First-principles data

At the RPA+ on HSE06's orbitals level, interstitial La diffusion in bixbyite In2O3 (q = +3) (remark: this method missed its lab check) shows a barrier to long-range migration in 3D of 2.33 eV.
At the r²SCAN+rVV10 with HSE06 band edges level, Vac_O in tetragonal LaBiOS2 (remark: further charges may be stable; The perfect crystal gains by a distortion that a defect or a carrier set off in another calculation, so it is probably unstable at 0 K, and these numbers are for the undistorted form) shows a (2+/1+) charge transition level above the VBM of 1.24 eV, a (2+/1+) charge transition level below the CBM of 0.00 eV, a (1+/0) charge transition level above the VBM of 1.24 eV and a (1+/0) charge transition level below the CBM of 0.00 eV.